formula, space group, system, theory, remark, result
wurtzite AlN, P63mc, "Be on Al's site next to Zn on Al's site, charge +1, spin 3/2, about Cs symmetry, nucleus: Be with 3 N at 1.69 to 1.77 Å, part of the defect, 2.56 Å from the atom with the most spin", DD-PBE0 on HSE06 geometries, "a lower, rearranged state exists; a state with opposed spins is lower; the ground state is unsure", isotropic ⁹Be HFCC a_iso 1.44 MHz; dipolar hyperfine coupling constant T of ⁹Be (A∥ = a_iso + 2T) 0.36 MHz; e²qQ/h (⁹Be) 2.02 MHz; net spin within the atom's Voronoi cell 0.015 electrons
HZO, "Pc, #7", "pair made of a substitutional C impurity at the O site and a substitutional Y impurity at the Hf site (C_{O}–Y_{Hf}), polar orthorhombic phase, Hf and Zr in alternate (001) planes, charge 0, spin 1/2, on the O site with 2 Hf and 2 Zr at a mean 2.19 Å, about C1 symmetry, nucleus: O with 1 C at 1.43 Å, 2 Zr at 2.17 to 2.22 Å and 2 Hf at 2.58 to 2.73 Å, 1.43 Å from the atom with the most spin", r2SCAN on HSE06 geometries, this charge is never the stable one, ¹⁷O quadrupole coupling constant -7.64 MHz; net spin within the atom's Voronoi cell 0.105 electrons
the aqueous equilibrium [Hg(H2O)6]²⁺ + C6H5N3 ⇌ [Hg(C6H5N3)(H2O)5]²⁺ + H2O, -, "ligand, in any protonation state: benzotriazole", PBE0-D3(BJ)/SMD//B3LYP-D4 with 12 explicit outer waters, the same calculation in ωB97M-V/SMD missed its lab check; the method's mean absolute error on like measurements is 3.3 log units, base-10 logarithm of the binding constant K at 25 °C 4.8
Se on S's site beside a vacancy of S across the layer in free-standing monolayer 2H-WS2, -, -, rev-vdW-DF2, such values missed their lab check, (0/1−) CTL above the VBM 1.77 eV; (0/1−) CTL below the CBM 0.10 eV; (0/-1) transition level referenced to vacuum -4.16 eV
"I adsorbed on clean ZrN(100), coverage 9.5 nm⁻²", -, "reaction 1/2 I2(g) → I(surface), A = 0.84 nm² per surface cell", rev-vdW-DF2//r2SCAN+rVV10, not checked against measurements, average ΔE of reaction over the coverage range from zero to the present coverage -1.33 eV; average reaction energy from 7.2 per nm² to this coverage 0.11 eV
a-InGaZnO (In:Ga:Zn = 2:1:2), -, "Zn atom (neighbours O at 1.90, 1.97 and 1.99 Å; H at 1.84 Å; nearest metal In at 2.97 Å; 1.84 Å from the defect) at an O vacancy holding two H (charge +2; as one H on metal and a hydroxyl; the missing O was bonded to 3 In and 1 Zn; nearest metals Zn at 1.9 Å, In at 2.1 Å, In at 2.2 Å, Ga at 3.7 Å and In at 3.8 Å)", r2SCAN ΔSCF, "not checked against measurements; a learned potential made the glass; without the cell's charged background, about 0.2 eV higher per unit of positive charge", "E_B(Zn 2p) − ⟨E_B(Zn 2p, defect-free film)⟩ 0.70 eV"
hydroxylated monoclinic HfO2(001) surface (7.6 bridging OH/nm²), -, "C atom (in C4H13HfN2O; bonded to 3 H and N; one of 4 alike) of the adsorbed product of the step O-Hf(NMe2)3* + H2O → O-Hf(NMe2)2(OH)* + HNMe2 (earlier: Hf(NMe2)4 binds at O-H and loses NMe2 as HNMe2), adsorption density 0.95 nm⁻²", HSE06 ΔSCF on r2SCAN+rVV10 geometries, "its lab check passed, but had no case like this; the product may have lower forms", "C 1s BE (vs. E_vac of the adsorbate-free surface, one-point calibration to experiment) 290.57 eV"
H:Si(100)-2×1 with both atoms of every dimer singly terminated, -, "reaction Si-H* + SiH3(NiPr2) → Si-NiPr2* + SiH4 (ligand's swap with surface hydrogen), lateral cell size 1.18 nm²", HSE06-D3(BJ)//r2SCAN+rVV10, "its k-points omit Γ, so the gap may be too wide", "theoretical band gap of the thin slab before the reaction step (surface states included) 2.12 eV; energy of the slab's highest occupied state with respect to vacuum prior to reaction -5.50 eV; vacuum-aligned lowest empty level of the slab before the surface reaction -3.38 eV; theoretical thin-slab band gap with surface states for the activated complex 2.11 eV; theoretical thin-slab band gap including surface states after the reaction and removal of any gaseous product 2.06 eV; E_HOMO (slab, vs. vacuum, after reaction, any gas product removed) -4.98 eV"
adsorbed SiHI2 on the silicon-terminated (110) surface of Mo3Si already bearing 3.7 PF3 per square nanometer, -, lateral cell area: 1.35 nm², rev-vdW-DF2, "this method missed its lab check on clean surfaces; the layer rearranges into a higher form than its reference, and a lower one may exist; an adsorbed state may be short-lived", E_f [HI(g)/SiH4(g)/H2(g) reference] -2.48 eV; coverage-induced change in adsorption energy from the clean surface (positive if weaker) 0.85 eV
"aluminum-doped α-Ga2O3 (R-3c), 6.25% Ga-site substitution, 2.6×10²¹ cm⁻³", -, "periodically repeated neutral dopants, lattice constants fixed at the undoped r2SCAN values, no SOC", r2SCAN, the same calculation in HSE06 missed its lab check, "theoretical bandgap shift upon doping, measured between the host-like band edges 0.066 eV"
clean C54-TiSi2(001) with adsorbed WCl5, -, "molecular adsorption, coverage 0.64 nm⁻²", r2SCAN+rVV10, "the thin slab distorts; the surface is metastable, as it has a lower form; at best metastable, as a reacted form is lower in r2SCAN+rVV10", shortest W-Ti bond length between adsorbate and surface 3.10 angstrom; shortest Cl-Ti bond length between adsorbate and surface 2.35 angstrom; shortest W-Si bond length between adsorbate and surface 2.49 angstrom; largest Δd(W-Cl) on adsorption 0.381 angstrom
niobium disilicide, "P6_222, #180", "vacancy-mediated Ta diffusion, substitutional on the Nb site, paired with V_Nb", PBEsol on r2SCAN geometries, not checked against measurements; an upper bound; activation energies built on it missed their lab check, "activation energy for migration in three dimensions 5.01 eV; E_saddle,max (solute hops) − E_min (solute–vacancy pair) 4.95 eV"